Calculated properties

| formula | symmetry | method | remark | net magnetic moment [μB/atom] |
|---|---|---|---|---|
| Ca3Pm3Tl2ON | No. 99 | r2SCAN+rVV10 | 4f moments left out | 0.0 |
| KAlBi | No. 12 | DFT (r2SCAN) | - | 0.0 |
| HoCoFeCl7 | P-1 | r2SCAN+U+rVV10 | 4f moments left out | 0.0 |
| ordered Ba0.5Sr1.5Fe3O6Te | No. 12 | DFT (r2SCAN) | - | 0.0 |
| MnGeS3 | No. 5 | r2SCAN+rVV10 | - | 0.0 |
| ZrNb2Fe4Ni | No. 160 | DFT (r2SCAN) | the magnetic order is undecided | 0.0 |
| Y3GeTaCl5 | No. 6 | r2SCAN+rVV10 | the magnetic order is undecided | 0.0 |
| MnGe2 | I4/mcm | DFT (r2SCAN) | - | 0.0 |
| Cd4P2I3 | No. 205 | DFT (r2SCAN) | - | 0.0 |
| ordered FeGa0.5Al0.5 | No. 139 | DFT (r2SCAN) | - | 0.0 |
| MnAlSi | No. 107 | DFT (r2SCAN) | the magnetic order is undecided | 0.0 |
| SrMn3HfN5 | No. 63 | hybrid DFT (HSE06) | - | 0.0 |
| Ba3Hf2O7 | No. 139 | DFT (r2SCAN) | - | 0.0 |
| K2AgO(NO3) | No. 29 | DFT (r2SCAN) | - | 0.0 |
| Hf3MoAs6 | No. 129 | r2SCAN+rVV10 | - | 0.0 |
| β-strontium aluminate | No. 173 | DFT (r2SCAN) | - | 0.0 |
| TiNb2Fe2Co2Zn | No. 115 | DFT (r2SCAN) | - | 0.0 |
| Hf2TiN4 | No. 14 | DFT (r2SCAN) | - | 0.0 |
| Ti4Cu11Zn | Pm-3m | DFT (r2SCAN) | - | 0.0 |
| AgSbO3 | Pn-3 | r2SCANh | - | 0.0 |
| GaAlO3 | No. 148 | DFT (r2SCAN) | - | 0.0 |
| Ba4Ag2PbBi2Te4Se2 | No. 166 | r2SCAN+rVV10 | - | 0.0 |
| CaMnAl2O6 | Cmcm | r2SCAN+U | - | 0.0 |
| Cu6ZnSn | No. 225 | DFT (r2SCAN) | - | 0.0 |